Computed values

[rev-vdW-DF2] SiI2CH3* dissociation to CH3* + SiI2* on Mo5Si3(110)-Si (remark: this method missed its lab check): activation barrier relative to the adsorbed reactant = 1.23 eV
[HSE06] bixbyite In2O3, Ga_{In}-N_{O} complex, charge +3, spin 1, on the In site with 6 O at a mean 2.19 Å, about C1 symmetry, nucleus: O with 1 Ga at 1.97 Å and 3 In at 2.19 to 2.24 Å, 2.99 Å from the atom with the most spin (remark: the ground state is unsure): p-projected spin magnetization within the atom's PAW sphere = 0.022 electrons
[rev-vdW-DF2] reaction HI* → H* + I* on Al-terminated θ-CuAl2(001) precovered with 6.8 I per nm², cell cross-section 1.46 nm^2 (remark: this method missed its lab check on clean surfaces' barriers; the surface itself rearranges; the barrier may be too low, as DFT didn't follow the whole path): activation barrier relative to the adsorbed reactant = 0.71 eV, E_a of the reverse step, with the products adsorbed apart as the reference = 0.94 eV, transition-state energy referenced to the vapour-phase reactant = 0.46 eV
[LAK + Landauer transport] chlorine at the (001) twist boundary (Σ5) of fcc iridium, substitutional solute on the Ir site, 1.35 atoms nm⁻² (remark: the same calculation in r2SCAN missed its lab check on pure metals' clean boundaries; may not be converged): change in specific resistance relative to the clean grain boundary = 0.070 fΩ m², RA = 0.693 fΩ m², R̄ = 58.0 %, Landauer conductance per unit cross-sectional area = 0.8367 ×10¹⁵ S/m²